BEEF-vdW gives Y2Zn2NiPtGe4 (space group C222) a ΔE_f of -0.56 eV atom⁻¹.

HSE06 hybrid DFT predicts that La3FeIn (space group P4mm) has a ΔE_f of 0.02 eV atom⁻¹.

r2SCAN meta-GGA gives Hf3Zn2CdGa6 (space group C2/m) a ΔE_f of -0.36 eV atom⁻¹.

r2SCAN meta-GGA predicts that ordered YSc0.5In0.5N2 (space group Pmmm) has a ΔE_f of -1.45 eV atom⁻¹.

HSE06 hybrid DFT gives Rb2AsPS4 (space group P1) a ΔE_f of -0.71 eV atom⁻¹.

SevenNet-l3i5 (machine-learned potential) gives Ba4OSe3 (space group R-3m) a ΔE_f of -2.09 eV atom⁻¹.

r2SCAN meta-GGA predicts that CsKGeCl6 (space group F-43m) has a ΔE_f of -1.62 eV atom⁻¹.

r2SCAN meta-GGA gives PbZn3TeSe3 (space group Pm) a ΔE_f of -0.62 eV atom⁻¹.

DFT (PBEsol) predicts that Mo2CSi (space group P63/mmc) has a ΔE_f of -0.21 eV atom⁻¹.

DFT-LDA predicts that MgHg3Zn2S2Se4 (space group P1) has a ΔE_f of -0.57 eV atom⁻¹.

r2SCAN+rVV10 predicts that RbInO2 (space group R-3m) has a ΔE_f of -1.84 eV atom⁻¹.

SevenNet-l3i5 (machine-learned potential) gives Ti2TaW5 (space group C2/m) a ΔE_f of -0.09 eV atom⁻¹.